Calculated properties

CaLa2Mg5 (space group C2/m, No. 12), neutral Mg monovacancy (VMg) (next to 4 Ca and 8 Mg), supercell size: 32 atoms
functional: r2SCAN+rVV10
density of states within about 0.4 eV of the Fermi level: 0.816 states/eV per atom